crystal; system; functional; remark; result
amorphous HfO2 with 6.7 OH per nm²; "reaction Hf(NO3)4 → Hf(NO3)3* + NO3* at a full inhibitor layer of acetic acid (bound by AcOH + OH* → C2H3O2* + H2O; 6.7 per nm²), less one molecule per cell,, 1.19 nm² cell"; rev-vdW-DF2//r²SCAN+rVV10; "not checked against measurements; an unconfirmed saddle; one patch of a glass that a learned potential made"; "transition-state energy (relative to the separated reactants) 0.73 eV; activation barrier (from the adsorbed state) 2.09 eV; shift of the transition-state energy by the inhibitor (inhibited less uninhibited surface, each at its best site) 2.49 eV"
hydroxylated monoclinic ZrO2(-111) facet bearing 4.5 bridging OH groups per square nanometer; reaction O-H* + Ru(cymene)(chd) → O-Ru(chd)(cymene·H)* (Ru(cymene)(chd) = (1,3-cyclohexadiene)(p-cymene)ruthenium), 1.33 nm² surface unit cell, gas-phase pressure of 10 Pa; transition-state theory on r²SCAN+rVV10; "this method missed its lab check on sticking probabilities; a lower path may exist; with estimated vibrations"; "log10 of the prefactor of the reaction from the adsorbed state in s⁻¹ (250 °C) 13.3; log10 of the rate constant of the reaction from the adsorbed state in s⁻¹ (250 °C) -2.6"
amorphous Al2O3 with 7.2 OH per nm², carrying the product of O-H* + RuCp2 → O-Ru(C5H5)* + CpH; reaction Ru(C5H5)* + H2 → RuH* + CpH, 1.11 nm² cell, gas at 10 Pa; transition-state theory on rev-vdW-DF2//r²SCAN+rVV10; "not checked against measurements; a bond of the adsorbed molecule is much longer than in the gas; a lower path may exist; one patch of a glass that a learned potential made; the product can fall back, so it assumes a further step that takes 1 s; the slab has a lower form; with estimated vibrations"; "log10 of the net rate per site in s⁻¹, ignoring competing reactions (150 °C) -15.4; log10 of the net rate per site in s⁻¹, ignoring competing reactions (250 °C) -14.6; log10 of the net rate per site in s⁻¹, ignoring competing reactions (350 °C) -14.2; log10 of the net rate per site in s⁻¹, ignoring competing reactions (450 °C) -13.8"
amorphous SiO2 with 4.1 OH/nm²; "reaction [C6H5O3P]H* + MoO2Cl2 → [C6H5O3P]MoO2Cl* + HCl at a full inhibitor layer of phenylphosphonic acid (bound by PhPO3H2 + OH* → PC6H6O3* + H2O; 3.4 per nm²), less one molecule per cell,, slab cell with a surface area of 1.45 nm²"; r²SCAN+rVV10; "not checked against measurements; a chelated product may be lower; one patch of a glass that a learned potential made; the slab has a lower form"; "reaction energy (from the separated reactants to the adsorbed products) -0.55 eV; reaction energy (from the separated reactants to the separated products) -0.20 eV"
bare Co(0001); "reaction MoCl5 → MoCl5* (between the inhibitors) at a full inhibitor layer of ethanol (bound by EtOH → C2H5O* + ½ H2; 5.4 per nm²), 1.47 nm² cell, gas at 10 Pa"; transition-state theory on r²SCAN+rVV10; "not checked against measurements; from a constrained structure, not a true saddle; the adsorbed precursor is ionized, so this holds only at about one per cell; the inhibitors move aside, over an unknown barrier; the product can fall back, so it assumes a further step that takes 1 s; the top may be a constrained point on the way into the layer; with estimated vibrations"; "log10 of the net rate per site in s⁻¹, ignoring competing reactions (250 °C) 4.1; log10 of the net rate per site in s⁻¹, ignoring competing reactions (400 °C) 4.0; log10 of the net rate per site in s⁻¹, ignoring competing reactions (550 °C) 1.9"
W(110)-(2×1)-O (0.5 ML, threefold hollow sites); "reaction Hf(NMe2)4 → C8H23HfN4* + H* (by C-H scission, on the surface's metal atoms; Hf(NMe2)4 = tetrakis(dimethylamido)hafnium) at a full inhibitor layer of butanethiol (bound by BuSH → C4H9S* + ½ H2; 5.3 per nm²), less one molecule per cell,, slab cell with a surface area of 1.70 nm²"; r²SCAN+rVV10; the reference layer relaxed to a lower form; "reacting C-H distance at the transition state 1.83 Å; reacting H-W distance at the transition state 1.93 Å; reacting C-W distance at the transition state 3.50 Å"
bare TiN(100) slab; "reaction [C3H4F3S]* + MoCl5 → Cl* + [C3H4F3S]MoCl4 at a full inhibitor layer of CF3C2H4SH (bound by CF3C2H4SH → C3H4SF3* + ½ H2; 5.6 per nm²), less one molecule per cell,, slab cell with a surface area of 1.78 nm²"; optB88-vdW//r²SCAN+rVV10; "not checked against measurements; other bonds change too"; reaction energy (from the separated reactants to the separated products) -0.03 eV
bare Ru(0001) slab; "H2 adsorbed on a full inhibitor layer of butanoic acid (bound by nPrCOOH → C4H7O2* + ½ H2; 6.3 per nm²), slab cell with a surface area of 1.57 nm²"; transition-state theory on r²SCAN+rVV10; this method missed its lab check on layers' densities and losses; "Arrhenius activation energy of molecular desorption (250 °C) 0.39 eV; log10 of the prefactor of molecular desorption in s⁻¹ (250 °C) 15.4; log10 of the rate constant of molecular desorption in s⁻¹ (150 °C) 10.7; log10 of the rate constant of molecular desorption in s⁻¹ (250 °C) 11.6; log10 of the rate constant of molecular desorption in s⁻¹ (350 °C) 12.2; log10 of the rate constant of molecular desorption in s⁻¹ (450 °C) 12.6"
bare Mo(110) slab; "reaction MoF6 → MoF4* + F* + F* at a full inhibitor layer of (dimethylamino)trimethylsilane (bound by SiMe3(NMe2) → SiC5H14N* + ½ H2; 2.0 per nm²), 1.54 nm² surface unit cell, gas-phase pressure of 10 Pa"; transition-state theory on optB88-vdW//r²SCAN+rVV10; "not checked against measurements; other bonds change too; the inhibitors move aside, over an unknown barrier; with estimated vibrations"; "log10 of the net rate per site in s⁻¹, ignoring competing reactions (250 °C) 4.2; log10 of the net rate per site in s⁻¹, ignoring competing reactions (400 °C) 4.1; log10 of the net rate per site in s⁻¹, ignoring competing reactions (550 °C) 4.1"
bare Cu(111); "reaction AlCl3 → AlCl2* + Cl* at a full inhibitor layer of aniline (bound by aniline → C6H6N* + ½ H2; 5.4 per nm²), less one molecule per cell,, 1.48 nm² cell, gas at 10 Pa"; transition-state theory on r²SCAN+rVV10; "not checked against measurements; from a constrained structure, not a true saddle; the top may be a constrained point on the way into the layer; with estimated vibrations"; "log10 of the prefactor of the reaction from the adsorbed state in s⁻¹ (250 °C) 13.5; log10 of the rate constant of the reaction from the adsorbed state in s⁻¹ (250 °C) 6.4"
bare Si-Co-Si-terminated CoSi2(111) surface; "reaction [C6H6N]* + MoCl5 → Cl* + [C6H6N]MoCl4 at a full inhibitor layer of aniline (bound by aniline → C6H6N* + H*; 3.6 per nm²), less one molecule per cell,, 1.10 nm² surface unit cell, gas-phase pressure of 10 Pa"; transition-state theory on r²SCAN+rVV10; "not checked against measurements; from a constrained structure, not a true saddle; with estimated vibrations"; "Arrhenius activation energy of the reaction from the adsorbed state (400 °C) 0.28 eV; log10 of the prefactor of the reaction from the adsorbed state in s⁻¹ (400 °C) 13.2; log10 of the rate constant of the reaction from the adsorbed state in s⁻¹ (400 °C) 11.1; log10 of the reaction probability per collision (400 °C) 0.0"
bare cubic TaN(100), distorted; "HfCl4 adsorbed on a full inhibitor layer of (dimethylamino)trimethylsilane (bound by SiMe3(NMe2) → SiC5H14N* + ½ H2; 1.9 per nm²), less one molecule per cell,, 1.54 nm² cell"; rev-vdW-DF2//r²SCAN+rVV10; "not checked against measurements; its electronic state is in doubt; the ideal slab's distortion is peculiar to this cell"; molecular adsorption energy (negative if bound) -2.75 eV